DFT (r2SCAN) predicts that MnZn$_6$ (space group R-3m) (remark: metallic, and in good metals electrons carry most of the heat) has a ratio of bulk to shear moduli (K/G) of 2.09, a speed of sound (longitudinal) of 4.45 km/s, a S-wave velocity V$_S$ of 2.40 km/s, an average speed of sound of 2.68 km/s, a Debye characteristic temperature of 325 K and a minimum lattice thermal conductivity of 0.85 W m⁻¹ K⁻¹.
r²SCAN+rVV10 predicts that Rb$_2$LiNbS$_4$ (space group Fddd) has a mean Bader charge on rubidium atoms of 0.85 e, a mean Bader charge on lithium atoms of 0.87 e, a mean Bader charge on niobium atoms of 1.89 e and a mean Bader charge on sulfur atoms of -1.11 e.
r²SCAN+U gives KTlMnF$_6$ (space group P-31c) a magnetization M of 0.56 μB/atom.
r²SCAN+rVV10 gives Na$_2$CaCeTe$_4$ (space group P2/m) an average electron effective mass of 40.00 m0.
r²SCAN+rVV10 gives Ca$_2$Rh (space group I4/mmm) an ε$_1$ at 633 nm of -5.2 and an imaginary part of the relative permittivity at 633 nm of 7.3.
DFT (r2SCAN) predicts that La$_2$NiRh$_3$Ge$_4$ (space group P-4m2) has a lanthanum electric field gradient (V$_{zz}$) of 4.89 ×10²¹ V/m², a La-site field-gradient asymmetry parameter of 0.29, a magnitude of C$_Q$(La) of 24.4 MHz, a highest-frequency La NQR line of 5.18 MHz, a nickel electric field gradient (V$_{zz}$) of -3.25 ×10²¹ V/m² and a Ni-site field-gradient asymmetry parameter of 0.00.
DFT (r2SCAN) predicts that ScZr$_2$Cu$_2$ (space group P4/mbm) has a d$_{NN}$(Cu–Cu) of 2.58 Å, a Zr–Cu nearest-neighbor distance of 2.75 Å and a Sc–Cu nearest-neighbor distance of 2.96 Å.
r²SCAN+U shifted to the HSE06 gap gives iron(II) titanate (FeTiO$_3$) (space group Cmcm) a n(0) of 1.93, an ε$_{inf}$ of 3.74, a refractive index at 589 nm of 2.00, a long-wavelength birefringence of 0.129, a birefringence (λ = 589 nm) of 0.123 and a direct optical absorption onset E$_{onset}$ at 1 μm⁻¹ of 2.99 eV. In the lab, FeTiO3 (ilmenite, R-3) shows a refractive index of 2.7 (at 589 nm, in the basal plane).
DFT (r2SCAN) gives Hf$_2$Ti$_4$In$_2$C (space group Immm) a hafnium electric field gradient (V$_{zz}$) of -36.5 ×10²¹ V/m², a Hf-site field-gradient asymmetry parameter of 0.11, a magnitude of C$_Q$(Hf) of 2978 MHz, a highest-frequency Hf NQR line of 637 MHz, a titanium electric field gradient (V$_{zz}$) of -9.26 ×10²¹ V/m² and a Ti-site field-gradient asymmetry parameter of 0.17.
hybrid DFT (HSE06) predicts that K$_2$NaFeF$_6$ (space group Fm-3m) has a theoretical minimum direct band gap of 5.30 eV.
r²SCAN+rVV10 predicts that (NH$_4$)$_2$HAsO$_4$ (space group P2$_1$/c) has a number of electrons in occupied 4p states per As atom of 1.2, an occupied As 4p band centre relative to the VBM of -3.90 eV, a number of electrons in occupied 2p states per O atom of 5.0 and an occupied O 2p band centre relative to the VBM of -1.73 eV.
r²SCAN+rVV10 gives Na4PmTm3Te8 (space group R-3m) an electron eff. mass (ab plane) of 0.42 m0 and an effective mass of electrons along the crystallographic c axis of 0.70 m0.
r²SCAN+rVV10 gives LiSc$_2$Te$_3$ (space group Immm) a lithium electric field gradient (V$_{zz}$) of -0.03 ×10²¹ V/m², a scandium electric field gradient (V$_{zz}$) of 0.65 ×10²¹ V/m², a Sc-site field-gradient asymmetry parameter of 0.82, a magnitude of C$_Q$(Sc) of 3.46 MHz and a highest-frequency Sc NQR line of 0.688 MHz.
DFT (r2SCAN) gives Ba$_5$Zn$_2$In (space group I4/mcm) a (ρλ)_max (worst transport axis) of 115 ×10⁻¹⁶ Ω m² and a transport spin polarization P$_t$ of 24 %.
DFT (r2SCAN) predicts that Sr$_5$ZrTi$_4$O$_{15}$ (space group P4/mmm) has a hole eff. mass (ab plane) of 2.1 m0 and a c-axis hole effective mass of 4.3 m0.
r²SCAN+U gives RbFeAs$_2$O$_7$ (space group P-1) a number of electrons in occupied 4p states per Rb atom of 6.0, an occupied Rb 4p band centre relative to the VBM of -8.41 eV, a number of electrons in occupied 3d states per Fe atom of 5.6, an occupied Fe 3d band centre relative to the VBM of -5.43 eV, a number of electrons in occupied 4s states per As atom of 0.5 and an occupied As 4s band centre relative to the VBM of -8.68 eV.
r²SCAN+rVV10 gives Ba2MgIn2Sb4 (space group C2/m) a V/N of 31.6 Å3/atom.
DFT (r2SCAN) gives TaCu (space group Pmmn) a d$_{NN}$(Cu–Cu) of 2.61 Å and a Ta–Cu nearest-neighbor distance of 2.66 Å.
DFT (r2SCAN) gives Ni$_3$Ir$_3$Ga$_2$ (space group Pmmm) an ω$_p$ of 2.24 eV, an rms Fermi velocity ⟨v_F²⟩^(1/2) of 2.13 ×10⁵ m/s, a resistivity–mean free path product (ρλ) of 23.6 ×10⁻¹⁶ Ω m², a smallest principal plasma frequency of 1.52 eV, a largest intraband plasma frequency of 2.65 eV and a ρ$_{0λ}$ along the best axis of 18.4 ×10⁻¹⁶ Ω m².
DFT (r2SCAN) gives YAu2 (space group I4/mmm) an ε$_2$ at 0.5 eV excluding the intraband (Drude) term of 6.7, an ε$_2$ at 0.75 eV excluding the intraband (Drude) term of 9.3, an ε$_2$ at 1 eV excluding the intraband (Drude) term of 11, an ε$_2$ at 1.25 eV excluding the intraband (Drude) term of 15, an ε$_2$ at 1.5 eV excluding the intraband (Drude) term of 21 and an ε$_2$ at 2 eV excluding the intraband (Drude) term of 21.
DFT (r2SCAN) gives HfRh$_4$In$_3$ (space group I4/mmm) an elastic modulus c$_{11}$ of 265 GPa, an elastic modulus c$_{12}$ of 117 GPa, an elastic modulus c$_{13}$ of 154 GPa, an elastic modulus c$_{33}$ of 226 GPa, an elastic modulus c$_{44}$ of 93.2 GPa and an elastic modulus c$_{66}$ of 97.6 GPa.
DFT (r2SCAN) predicts that YIrCu (space group Imma) has an ε$_2$ at 0.5 eV excluding the intraband (Drude) term of 48, an ε$_2$ at 0.75 eV excluding the intraband (Drude) term of 59, an ε$_2$ at 1 eV excluding the intraband (Drude) term of 42, an ε$_2$ at 1.25 eV excluding the intraband (Drude) term of 26, an ε$_2$ at 1.5 eV excluding the intraband (Drude) term of 28 and an ε$_2$ at 2 eV excluding the intraband (Drude) term of 27.
DFT (r2SCAN) gives HfWB2 (space group Amm2) an orbital-resolved DOS at E$_F$ for Hf 5d (eV⁻¹ per Hf atom) of 0.18, an orbital-resolved DOS at E$_F$ for W 5d (eV⁻¹ per W atom) of 0.31 and an orbital-resolved DOS at E$_F$ for B 2p (eV⁻¹ per B atom) of 0.038.
DFT (r2SCAN) predicts that CrSn3(PO4)6 (space group R3) has a P–O nearest-neighbor distance of 1.51 Å, a Cr–O nearest-neighbor distance of 1.80 Å and a Sn–O nearest-neighbor distance of 1.99 Å.